{"formula": "Ti2FePtSb2", "sg": "I-42d", "case": "(110) slab, film thickness 8.5 Å", "xc": "DFT-r2SCAN", "conduction band minimum below the vacuum level [eV]": 4.1}
{"formula": "ScIn3GaN5", "sg": "R3m", "case": "(11-20) slab, film thickness 3.4 Å", "xc": "rMS-RPBEl", "conduction band minimum below the vacuum level [eV]": 3.1}
{"formula": "AcPtI", "case": "freestanding sheet", "xc": "DFT-PBEsol", "conduction band minimum below the vacuum level [eV]": 4.0}
{"formula": "Zn2ZrF8", "sg": "C2/m", "case": "(001) slab, film thickness 4.3 Å", "xc": "SCAN+rVV10", "conduction band minimum below the vacuum level [eV]": 3.2}